We ran scalar-relativistic LDA on an isolated pair of neutral Kr and Hf atoms (lowest electronic state found, spin-unrestricted) (remark: unlike r2SCAN's) and found that its net number of unpaired electrons at 1.1 Å is 0.00, its net number of unpaired electrons at 1.2 Å is 2, its net number of unpaired electrons at 1.3 Å is 2, its net number of unpaired electrons at 1.4 Å is 2, its net number of unpaired electrons at 1.5 Å is 2 and its net number of unpaired electrons at 1.6 Å is 2. When the gas-phase dissociative ionization e⁻ + GeCl3(acac) → GeCl3 + acac⁺ (rearranged) + 2 e⁻ (acac: acetylacetonato) is calculated with PBE0-D3(BJ)//ωB97X-D3(BJ) (remark: not checked against measurements), the minimum energy thermochemically required for the reaction at 0 K is 11.23 eV. When loss of neutral ZnCl on electron ionization of gaseous ZnCl(NiPr$_{2}$) to leave a rearranged NiPr$_{2}$⁺ cation and 2 free electrons is calculated with r2SCAN-D4//ωB97X-D3(BJ) (remark: not checked against measurements), the minimum energy thermochemically required for the reaction at 0 K is 8.10 eV. When the bond scission of adsorbed CHCHCHCCCHO that gives CCHCHCCCHO* and H* on iridium (211) is calculated with optB88-vdW//rev-vdW-DF2 (remark: the same calculation in rev-vdW-DF2 missed its lab check), the E$_{TS}$ − E$_{IS}$, with the adsorbed reactant as initial state is 0.61 eV.